Simulation summary

## NiPtF$_{6}$ (R-3)
Boltzmann equation in r²SCAN results
off-diagonal share of the lattice thermal conductivity at 300 K from r2SCAN Boltzmann transport: 2.46 %
mean fractional phonon linewidth at T = 300 K from r²SCAN Boltzmann transport calculations: 2.16 %

## Gd2SiO5 (C2/c)
r²SCAN results
total magnetic moment per atom: 0.0 μB per atom

## TiSCl (Pmmn)
r²SCAN+D4 results
volume: 20 A^3/atom

## NaLaSiO$_{4}$ (Pnma)
r²SCAN with the gap of HSE06, with independent particles results
largest principal static electronic refractive index n(0): 1.77
Wemple–DiDomenico oscillator energy: 11.4 eV

## La$_{4}$MgMo$_{2}$O$_{12}$ (C2/m)
r²SCAN+U results
ρ: 5.76 g/cc
energy above the convex hull of competing phases: 108 meV/atom

## Cu$_{2}$CdO$_{4}$ (I4$_{1}$/a)
DD-r²SCANH with spin-orbit coupling results
calculated band gap: 1.4 eV

## Ca$_{2}$VN$_{3}$ (C2/c)
HSE06 with spin-orbit coupling results
n-side electron DOS mass: 4.38 m_0
calculated minimum direct gap minus fundamental gap: 0.08 eV

## Ba$_{2}$InO$_{3}$F (P4/nmm)
Boltzmann equation in r²SCAN results
mean fractional phonon linewidth at T = 300 K from r²SCAN Boltzmann transport calculations: 8.93 %